First-principles data

Within LDA on r²SCAN+rVV10 geometries, a polar Pca2_1 Hf₀.₅Zr₀.₅O₂(001) slab between the (110) faces of two tungsten electrodes shorted together (8 cation planes thick, ordered alloy, bcc W strained to fit the film, abrupt single-domain model, polarization counted from cubic fluorite, with Zr in place of all the outermost cations at its top interface, polarized toward the top interface) (remark: not checked against measurements) is found to have a shift of the top interface's electron barrier from the stoichiometric interface's of 0.07 eV.
a shorted capacitor of polar (Pca21) HfO2 (001) between Mo(110) electrodes (8 cation planes thick, bcc Mo strained to fit the film, abrupt single-domain model, polarization counted from cubic fluorite, with 1/2 N added for each outermost cation at its top interface, polarized away from the top interface) was studied in TASK on r²SCAN+rVV10 geometries (remark: not checked against measurements), where its shift of the top interface's electron barrier from the stoichiometric interface's equals 0.03 eV.
Within r²SCAN+rVV10, a polar Pca2_1 ZrO₂(001) slab between the (110) faces of two tungsten electrodes shorted together (8 cation planes thick, bcc W strained to fit the film, abrupt single-domain model, polarization counted from cubic fluorite, with 1/2 O added and 1/2 H added for each outermost cation at its top interface, polarized away from the top interface) (remark: not checked against measurements) is found to have a shift of the top interface's electron barrier from the stoichiometric interface's of -0.15 eV.
Within PBEsol on r²SCAN+rVV10 geometries, a ferroelectric o-phase (Pca21) ZrO₂ (001) layer between two grounded Ti-terminated TiN (111) contacts (8 cation planes thick, rock-salt TiN strained to fit the film, abrupt single-domain model, polarization counted from cubic fluorite, with 1/2 O removed for each outermost cation at its top interface, polarized toward the top interface) (remark: not checked against measurements; a band edge is near the Fermi level in r2SCAN+rVV10, so carriers may spill into the film; electrons in the film probably pin an interface's barrier; a band edge is near the Fermi level in r2SCAN+rVV10, so carriers may spill into the film in the reference capacitor; electrons in the film probably pin an interface's barrier in the reference capacitor) is found to have a shift of the top interface's electron barrier from the stoichiometric interface's of -0.03 eV.
a polar Pca2_1 Hf₀.₅Zr₀.₅O₂(001) slab between the (110) faces of two molybdenum electrodes shorted together (t = 8 cation layers, cation-ordered, Mo (bcc) strained to lattice-match the film, abrupt monodomain model, P = 0 for cubic fluorite, upper interface with Sc on every outermost cation site and 1/2 V_O per site, P up (toward the upper interface)) was studied in PBEsol on r²SCAN+rVV10 geometries (remark: not checked against measurements; the film became distorted at an interface), where its shift of the top interface's electron barrier from the stoichiometric interface's equals -0.61 eV.
Within RPBE on r²SCAN+rVV10 geometries, a polar Pca2_1 HfO₂(111) slab between the (0001) faces of two ruthenium electrodes shorted together (6 cation planes thick, hcp Ru strained to fit the film, abrupt single-domain model, polarization counted from cubic fluorite, with 1/2 O removed and 1/2 F added for each outermost cation at its top interface, polarized toward the top interface) (remark: not checked against measurements) is found to have a shift of the top interface's electron barrier from the stoichiometric interface's of -0.11 eV.
a short-circuited Rh(111)/Hf₀.₅Zr₀.₅O₂(111)/Rh(111) capacitor with the film in the ferroelectric Pca2_1 phase (6 cation planes thick, ordered alloy, fcc Rh strained to fit the film, abrupt single-domain model, polarization counted from cubic fluorite, with 1/2 F added for each outermost cation at its top interface, polarized toward the top interface) was studied in PBEsol on r²SCAN+rVV10 geometries (remark: not checked against measurements; rough, as the potential in the film isn't linear; the film became distorted at an interface), where its shift of the top interface's electron barrier from the stoichiometric interface's equals 0.32 eV.
a short-circuited Ir(111)/Hf₀.₅Zr₀.₅O₂(111)/Ir(111) capacitor with the film in the ferroelectric Pca2_1 phase (6 cation planes thick, ordered alloy, fcc Ir strained to fit the film, abrupt single-domain model, polarization counted from cubic fluorite, with 1/2 O removed for each outermost cation at its top interface, polarized away from the top interface) was studied in TASK on r²SCAN+rVV10 geometries (remark: not checked against measurements), where its shift of the top interface's electron barrier from the stoichiometric interface's equals -0.20 eV.
Within TASK on r²SCAN+rVV10 geometries, a polar Pca2_1 ZrO₂(001) slab between the (110) faces of two molybdenum electrodes shorted together (single-domain, abrupt, 8 cation planes, bcc Mo strained to the film, polarization zero at cubic fluorite, top interface: 1/2 O out and 1/2 F in per outermost cation, polarization pointing at the top interface) (remark: not checked against measurements) is found to have a shift of the top interface's electron barrier from the stoichiometric interface's of 0.27 eV.